First-principles data

Compound & Functional & Remark & Mixing energy relative to Ge and C in the Fd3̄m structure [meV atom⁻¹] \\
\hline
zinc blende germanium carbide & hybrid DFT (HSE06) & doubtful: it includes the strain energy of another functional's geometry & 353.8 \\